Simulation summary

## ZrSn2S4Se2 [P3m1], +3% uniaxial strain along [11-20], other dimensions held
r²SCAN+D3(BJ) results
remark: without LO-TO splitting
highest optical phonon frequency at Γ: 339 cm^-1

## Li2SnS3 [Imm2]
LDA results
enthalpy of formation: -1.02 eV atom⁻¹

## B4 ZnO, +2.4% biaxial strain in the (10-10) plane, other dimensions held
HSE06 results
calculated VBM–CBM gap: 2.35 eV
measured: unstrained ZnO (P63mc): band gap 3.44 eV (0 K)

## CaAl2Si2O8 [P-3]
r²SCAN0 results
calculated lowest direct bandgap: 7.980 eV

## BeZnS2 (beryllium zinc sulfide) [P-4m2], -3% biaxial strain in the (001) plane
HSE06 results
calculated VBM–CBM gap: 3.84 eV

## ordered Ga0.5Al0.5BAs2 [Amm2]
LDA results
lowest optical-branch frequency at the BZ center (negative for an imaginary mode): 73.55 cm^-1

## ZrNb2Mn intermetallic [Immm]
MACE-MPA-0 (machine-learned potential) results
cell volume per atom: 17.2 Å^3/atom

## CaPdNiP2 [I-4m2]
HSE06 results
bulk modulus K: 127 GPa

## K2Cd2SSe2 [C2/m]
r²SCAN results
density ρ: 3.922 g/cm^3
mean nearest-neighbour (NN) spacing: 2.723 Å
lattice parameter a: 14.42 Å
b-axis lattice constant: 4.326 Å
lattice constant c: 7.964 Å
interaxial angle β in the conventional cell: 122.8 degrees

## NbV3Pt6Zn2 intermetallic [I4mm]
PBEsol results
bulk modulus K: 237 GPa

## YCo4Ga intermetallic [F-43m], -3% uniaxial strain along [001], other dimensions held
PET-OMat-S (machine-learned potential) results
lowest optical-branch frequency at the BZ center (negative for an imaginary mode): 113.1 cm^-1

## ordered In0.5Ga0.5BN2 [I-42m]
PBEsol results
lowest optical-branch frequency at the BZ center (negative for an imaginary mode): 205.2 cm^-1
relative permittivity εr (electronic contribution, averaged over directions): 6.377
directionally averaged long-wavelength refractive index: 2.525
refractive index difference ne − no: 0.114

## MgLu3O (magnesium lutetium oxide) [Pm-3m]
LDA results
enthalpy of formation: -1.29 eV atom⁻¹

## HfS2Cl2 [P-1]
r²SCAN+D3(BJ) results
cell volume per atom: 23.4 Å^3/atom

## ScAlN2 [P3m1], -1% biaxial strain in the (11-20) plane
OFR2 results
cell volume per atom: 12.2 Å^3/atom

## K2PdClBr3 [Amm2]
MACE-MPA-0 (machine-learned potential) results
enthalpy of formation: -1.37 eV atom⁻¹